{"formula": "trigonal TiV₂S₄Se₂", "sg": "P-3m1, No. 164", "case": "in the TiSn₂S₄Se₂ lattice", "xc": "r²SCAN+rVV10", "D(E) averaged from about 0.2 eV below to about 0.2 eV above E_F [states/eV per atom]": 0.425, "spin polarization P close to the Fermi level [%]": 75.79, "largest local spin magnetic moment μ_spin [μ_B]": 1.452}
{"formula": "monoclinic Fr₂Li₃I₄Br", "sg": "C2/m, No. 12", "xc": "r2SCAN", "⟨d_NN⟩ for I [Å]": 2.758, "⟨d_NN⟩ for Br [Å]": 2.517}
{"formula": "tetragonal ordered MgPbSe₀.₅Te₁.₅", "sg": "P-4m2, No. 115", "xc": "r²SCAN+rVV10", "atomic volume [A^3/atom]": 37.9}
{"formula": "orthorhombic Ru₂PtCuAl₄", "sg": "C222, No. 21", "xc": "MACE-MPA-0 (machine-learned potential)", "Hill shear modulus [GPa]": 65.93, "aggregate Young's modulus Y (VRH) [GPa]": 174.9, "Poisson's ratio (Hill)": 0.326, "polycrystalline P-wave velocity [km s⁻¹]": 5.508, "S-wave velocity of the polycrystalline material [km s⁻¹]": 2.797, "Debye temperature from elastic constants [K]": 387.2}
{"formula": "monoclinic ordered Ba₂Si₀.₅Ge₀.₅S₂Se₂", "sg": "Pm, No. 6", "xc": "r2SCAN", "remark": "without LO-TO splitting", "highest Γ-point phonon frequency [cm-1]": 519}
{"formula": "tetragonal Mg₃IrAu₂", "sg": "P4/mmm, No. 123", "xc": "MACE-MPA-0 (machine-learned potential)", "frequency of the lowest Γ-point optical mode (negative values denote imaginary frequencies) [cm-1]": 56.25}
{"formula": "rhombohedral Y₃In₃ZrTe₈", "sg": "R-3m, No. 166", "xc": "HSE06", "calculated energy band gap [eV]": 0.00}
{"formula": "tetragonal Ir₂RhCu", "sg": "P4mm, No. 99", "xc": "TPSS", "atomic volume [A^3/atom]": 13.6}
{"formula": "trigonal YScCu₂Ga₂", "sg": "P-3m1, No. 164", "case": "under an applied pressure of 6 GPa", "xc": "HSEsol", "frequency of the lowest Γ-point optical mode (negative values denote imaginary frequencies) [cm-1]": 99.45}
{"formula": "monoclinic Na₂YBiO₄", "sg": "P2/m, No. 10", "xc": "PBEsol", "S-wave velocity of the polycrystalline material [km s⁻¹]": 2.802, "Debye temperature from elastic constants [K]": 381.8}
{"formula": "trigonal Nb₂W₃C₂N₃", "sg": "P3m1, No. 156", "xc": "PBEsol+DMFT", "largest lasting magnetic moment of any d shell in the paramagnetic regime [μ_B]": 0.000, "maximum equal-time d-shell moment [μ_B]": 1.617, "QP mass enhancement": 1.024}
{"formula": "Nb₂GaC MAX phase", "sg": "P6₃/mmc, No. 194", "case": "+0.75% (0001) biaxial strain", "xc": "MACE-MPA-0 (machine-learned potential)", "ΔE vs. the undeformed cell [meV atom⁻¹]": 1.302, "mean biaxial stress (tension positive) [GPa]": 1.855}
{"formula": "Nb2Co2NiAl", "sg": "P2/m", "xc": "LDA", "D(E) averaged from about 0.4 eV below to about 0.4 eV above E_F [states/eV per atom]": 0.889}
{"formula": "Ti4WIn3", "sg": "P4/mmm", "xc": "HSE06", "D(E) averaged from about 0.2 eV below to about 0.2 eV above E_F [states/eV per atom]": 0.550}
{"formula": "YGaN2", "sg": "P2/m", "xc": "r2SCAN", "frequency of the lowest Γ-point optical mode (negative values denote imaginary frequencies) [cm-1]": -284.9, "mean clamped-ion dielectric constant": 8.639, "zero-frequency electronic refractive index (directional average)": 2.939}
{"formula": "triclinic ordered LiTa₀.₅Nb₂.₅O₈", "sg": "P1, No. 1", "xc": "rev-vdW-DF2", "remark": "doubtful: it includes the strain energy of another functional's geometry", "E_f [eV/atom]": -2.74}
{"formula": "monoclinic Zn₃AsBr₃", "sg": "Pm, No. 6", "xc": "r2SCAN", "effective mass of electrons [m₀]": 0.21}
{"formula": "trigonal HgZn₅S₅Se", "sg": "P3m1, No. 156", "xc": "r2SCAN", "E_f [eV/atom]": -0.82}
{"formula": "cubic PtAlGe", "sg": "F-43m, No. 216", "xc": "PBEsol", "C44 [GPa]": 39.67, "Poisson's ratio (Hill)": 0.391, "polycrystalline P-wave velocity [km s⁻¹]": 4.361, "S-wave velocity of the polycrystalline material [km s⁻¹]": 1.846, "Debye temperature from elastic constants [K]": 240.3}
{"formula": "tetragonal ordered NaAl₀.₅Ga₀.₅Te₂", "sg": "I-42m, No. 121", "xc": "SevenNet-l3i5+D3(BJ) (machine-learned potential)", "Hill shear modulus [GPa]": 11.10, "aggregate Young's modulus Y (VRH) [GPa]": 29.40, "C11 [GPa]": 34.02, "C12 [GPa]": 27.27, "C13 [GPa]": 14.45, "C33 [GPa]": 75.80}
{"formula": "orthorhombic TaHf₂MoCo₂", "sg": "Fmm2, No. 42", "xc": "r2SCAN", "volumetric mass density [g/cm^3]": 13.17, "average nearest-neighbor distance ⟨d_NN⟩ [Å]": 2.589, "lattice constant a [Å]": 5.069, "b-axis length [Å]": 8.672, "mean Hf-site bond distance (CN = 15) [Å]": 3.000}
{"formula": "Ca2TaNbO7", "sg": "Cm", "xc": "PBEsol", "atomic volume [A^3/atom]": 15.8}
{"formula": "tetragonal Ta₄Nb₃", "sg": "I4/mmm, No. 139", "xc": "MACE-MPA-0 (machine-learned potential)", "E_f [eV/atom]": 0.00}
{"formula": "monoclinic POFCl₂", "sg": "P2₁/c, No. 14", "case": "under an applied pressure of 8 GPa", "xc": "HSE06+D3(BJ)", "atomic volume [A^3/atom]": 15.6}